Mo4GaAlC2 in P-6m2 / r2SCAN meta-GGA / density: 7.92 g/cm³ / energy above competing phases: 58 meV/atom / cohesive energy: 5.67 eV/atom / states at Fermi level: 0.54 per eV per atom